Crystal  Symmetry  Case  Functional  Cobalt–aluminum separation for the 4th to 6th closest neighbouring aluminum atoms [angstrom]  k_stretch(Co–Al) for the 4th–6th nearest Al [eV/Å²]
wurtzite AlN  P6₃mc  cobalt interstitial, q = +1, spin state 2S = 2  DFT-HSE06  2.45  3.7